Task: estimate the HSE result for CsAuMnTe2 [Cmme] (120° spin-spiral state) (remark: doubtful: the k-mesh, or the interpolation on it, may be too coarse).
Answer: energy relative to the ferromagnetically initialized state -107.8 meV per Mn atom

Task: estimate the LDA result for LaMnGe [Pmmn] (uudd state) (remark: doubtful: it includes the strain energy of another functional's geometry).
Answer: energy relative to the ferromagnetically initialized state -6.958 meV per Mn atom

Task: estimate the GGA-PBEsol result for Ge2MnSe4 [C2/m] (120° spin-spiral state) (remark: doubtful).
Answer: energy relative to the ferromagnetically initialized state 15.64 meV per Mn atom

Task: estimate the GGA-PBEsol result for Mn2NiZnC [P4/mmm] (spins 120° spiral) (remark: doubtful).
Answer: energy relative to the ferromagnetically initialized state 26.16 meV per Mn atom

Q: What does SCAN+rVV10 give for TiMn2 [Fd-3m] (uudd state) (remark: doubtful: it includes the strain energy of another functional's geometry)?
A: The energy relative to the ferromagnetically initialized state is -28.95 meV per Mn atom.

Task: estimate the r²SCAN result for L12 MnPt3 [Pm-3m] (uudd state) (remark: doubtful).
Answer: energy relative to the ferromagnetically initialized state 39.33 meV per Mn atom

Q: What does r²SCAN give for trimanganese silicide [P6_3/mmc] (120° spin configuration) (remark: doubtful)?
A: The energy relative to the ferromagnetically initialized state is -185.8 meV per Mn atom.

Q: What does LDA give for TaMnIr2 [P4/mmm] (120° spin-spiral state) (remark: doubtful)?
A: The energy relative to the ferromagnetically initialized state is 26.08 meV per Mn atom.

Task: estimate the LDA (VWN) result for MnPd5Bi [P4/mmm] (spins up-up-down) (remark: doubtful).
Answer: energy relative to the ferromagnetically initialized state 40.49 meV per Mn atom

Q: What does GGA-PBEsol give for Mn4SnSb3 [P-6m2] (spins up-up-down) (remark: doubtful)?
A: The energy relative to the ferromagnetically initialized state is 54.78 meV per Mn atom.

Q: What does r²SCAN give for MnAlGe [Pmmn] (spins up-up-down-down) (remark: doubtful)?
A: The energy relative to the ferromagnetically initialized state is 30.46 meV per Mn atom.

Q: What does LDA give for MnPdP [Pmmn] (spins up-down-up-down) (remark: doubtful: it includes the strain energy of another functional's geometry)?
A: The energy relative to the ferromagnetically initialized state is 152.9 meV per Mn atom.

Task: estimate the r²SCAN result for MnV2S2Se2 [C2/m] (spins up-up-down) (remark: doubtful).
Answer: energy relative to the ferromagnetically initialized state -51.15 meV per Mn atom

Q: What does HSE12s give for PbMnWO6 [P312] (uudd state) (remark: doubtful: the k-mesh, or the interpolation on it, may be too coarse)?
A: The energy relative to the ferromagnetically initialized state is 1.316 meV per Mn atom.

Task: estimate the HSE result for MnNiGe [P6_3/mmc] (90° spin-spiral state) (remark: doubtful).
Answer: energy relative to the ferromagnetically initialized state 53.82 meV per Mn atom

Q: What does AM05 give for CMn2 [C2/m] (90° spin-spiral state) (remark: doubtful: it includes the strain energy of another functional's geometry)?
A: The energy relative to the ferromagnetically initialized state is 37.93 meV per Mn atom.

Task: estimate the MS-PBEl result for TaMnCo2 [P4/mmm] (spins up-up-down) (remark: doubtful: it includes the strain energy of another functional's geometry).
Answer: energy relative to the ferromagnetically initialized state 84.22 meV per Mn atom

Task: estimate the LDA result for ScMnAsO [P4/nmm] (uudd state) (remark: doubtful: it includes the strain energy of another functional's geometry).
Answer: energy relative to the ferromagnetically initialized state 87.06 meV per Mn atom

Q: What does LDA give for YMnC2 [Cmcm] (uudd state) (remark: doubtful: it includes the strain energy of another functional's geometry)?
A: The energy relative to the ferromagnetically initialized state is 8.703 meV per Mn atom.

Task: estimate the LDA result for TaMnIr6 [P4/mmm] (120° spin-spiral state) (remark: doubtful).
Answer: energy relative to the ferromagnetically initialized state 60.12 meV per Mn atom

Task: estimate the HSE result for MnRu2As [P4/mmm] (120° spin-spiral state) (remark: doubtful).
Answer: energy relative to the ferromagnetically initialized state 35.88 meV per Mn atom

Q: What does r²SCAN give for MnReIr8 [P4/m] (120° spin-spiral state) (remark: doubtful)?
A: The energy relative to the ferromagnetically initialized state is 11.38 meV per Mn atom.

Q: What does WC give for ordered Hf0.5Zr0.5Mn2 [F-43m] (moments at tetrahedral angles) (remark: doubtful: it includes the strain energy of another functional's geometry)?
A: The energy relative to the ferromagnetically initialized state is 31.00 meV per Mn atom.

Q: What does LDA give for Mn3Ge [Pm-3m] (120° spin configuration) (remark: doubtful: it includes the strain energy of another functional's geometry)?
A: The energy relative to the ferromagnetically initialized state is 13.19 meV per Mn atom.

Q: What does LDA give for MnIr3Al2 [P-3m1] (uudd state) (remark: doubtful)?
A: The energy relative to the ferromagnetically initialized state is 49.14 meV per Mn atom.

Task: estimate the LDA result for MnCoSn2 [P6/mmm] (120° spin configuration) (remark: doubtful).
Answer: energy relative to the ferromagnetically initialized state 76.68 meV per Mn atom

Q: What does LDA give for ZrMnGe [P-62m] (moments aligned ↑↑↓)?
A: The energy relative to the ferromagnetically initialized state is 0.000 meV per Mn atom.

Task: estimate the GGA-PBEsol result for MnPtCuAl [F-43m] (moments at tetrahedral angles) (remark: doubtful).
Answer: energy relative to the ferromagnetically initialized state 62.82 meV per Mn atom

Task: estimate the SCAN0 result for Ba2PbMnO6 [P-3m1] (moments aligned ↑↑↓) (remark: doubtful).
Answer: energy relative to the ferromagnetically initialized state -7.499 meV per Mn atom

Task: estimate the GAM result for MnAlSn [P4/nmm] (uudd state) (remark: doubtful).
Answer: energy relative to the ferromagnetically initialized state 75.52 meV per Mn atom

Q: What does r²SCAN give for dimanganese nitride [P-31m] (120° spin configuration) (remark: doubtful)?
A: The energy relative to the ferromagnetically initialized state is -187.0 meV per Mn atom.

Q: What does GGA-PBEsol give for MnPd5As [P4/mmm] (120° spin-spiral state) (remark: doubtful)?
A: The energy relative to the ferromagnetically initialized state is 88.82 meV per Mn atom.